DFT results

Task: estimate the transition-state theory on optB88-vdW//r2SCAN+rVV10 result for the reaction [C6H6N]* + HfCl4 → Cl* + [C6H6N]HfCl3 at a full inhibitor layer of aniline (bound by aniline + OH* → C6H6N* + H2O; 4.2 per nm²), less one molecule per cell, on a-HfO2 (6.7 OH/nm²) (1.19 nm² periodic slab, gas held at 10 Pa) (remark: not checked against measurements; from a constrained structure, not a true saddle; one patch of a glass that a learned potential made; the products lie above the transition state; with estimated vibrations).
Answer: log10 of the net rate per site in s⁻¹ at 150 °C, for this reaction in the absence of competing ones 1.4, log10 of the net rate per site in s⁻¹ at 250 °C, for this reaction in the absence of competing ones 1.0 and log10 of the net rate per site in s⁻¹ at 350 °C, for this reaction in the absence of competing ones 0.7

Task: estimate the transition-state theory on optB88-vdW//r2SCAN+rVV10 result for the reaction HfCl4 → HfCl3* + Cl* at a full inhibitor layer of pinacolborane (bound by HBpin → BC6H12O2* + ½ H2; 2.7 per nm²) on bare (110) face of tungsten (1.48 nm² periodic slab, gas held at 10 Pa) (remark: not checked against measurements; from a constrained structure, not a true saddle; the inhibitors move aside, over an unknown barrier; the product can fall back, so it assumes a further step that takes 1 s; the top may be a constrained point on the way into the layer; with estimated vibrations).
Answer: log10 of the net rate per site in s⁻¹ at 150 °C, for this reaction in the absence of competing ones -12.0, log10 of the net rate per site in s⁻¹ at 250 °C, for this reaction in the absence of competing ones -12.4 and log10 of the net rate per site in s⁻¹ at 350 °C, for this reaction in the absence of competing ones -12.6

Task: estimate the transition-state theory on rev-vdW-DF2//r2SCAN+rVV10 result for the reaction [CH3S]* + Mo(CO)6 → [CH3S]Mo(CO)5* + CO at a full inhibitor layer of methanethiol (bound by MeSH → CH3S* + ½ H2; 6.2 per nm²) on bare TiN(100) surface (1.78 nm² periodic slab, gas held at 10 Pa) (remark: not checked against measurements; from a constrained structure, not a true saddle; with estimated vibrations).
Answer: log10 of the net rate per site in s⁻¹ at 150 °C, for this reaction in the absence of competing ones -17.9, log10 of the net rate per site in s⁻¹ at 250 °C, for this reaction in the absence of competing ones -14.9 and log10 of the net rate per site in s⁻¹ at 350 °C, for this reaction in the absence of competing ones -12.8

Q: What does transition-state theory on optB88-vdW//r2SCAN+rVV10 give for the reaction O-H* + Mo(MeCp)(CO)2(NO) → O-Mo(CO)2(NO)* + MeCpH (Mo(MeCp)(CO)2(NO) = dicarbonyl(methylcyclopentadienyl)(nitrosyl)molybdenum) at a full inhibitor layer of bis(dimethylamino)dimethylsilane (bound by SiMe2(NMe2)2 + H* → SiC4H12N* + C2H7N; 2.1 per nm²) on a-SiO2 (4.1 OH/nm²) (1.45 nm² periodic slab, gas held at 10 Pa) (remark: not checked against measurements; from a constrained structure, not a true saddle; one patch of a glass that a learned potential made; the slab has a lower form; with estimated vibrations)?
A: The log10 of the net rate per site in s⁻¹ at 150 °C, for this reaction in the absence of competing ones is -11.5, the log10 of the net rate per site in s⁻¹ at 250 °C, for this reaction in the absence of competing ones is -9.5 and the log10 of the net rate per site in s⁻¹ at 350 °C, for this reaction in the absence of competing ones is -8.2.

Q: What does transition-state theory on rev-vdW-DF2//r2SCAN+rVV10 give for the reaction Cl* + MoO2Cl2 → MoO2Cl3* (bound by one of its O in the place of that Cl) on c(2×2)-Cl phase on Cu(100), half a monolayer in the fourfold hollow sites (1.01 nm² periodic slab, gas held at 10 Pa) (remark: this method missed its lab check on sticking probabilities; a higher saddle may lie on the way; the product can fall back, so it assumes a further step that takes 1 s; the product is barely a minimum; the saddle may be that of another motion; with estimated vibrations)?
A: The log10 of the net rate per site in s⁻¹ at 150 °C, for this reaction in the absence of competing ones is -19.4, the log10 of the net rate per site in s⁻¹ at 250 °C, for this reaction in the absence of competing ones is -18.1, the log10 of the net rate per site in s⁻¹ at 350 °C, for this reaction in the absence of competing ones is -17.1 and the log10 of the net rate per site in s⁻¹ at 450 °C, for this reaction in the absence of competing ones is -16.5.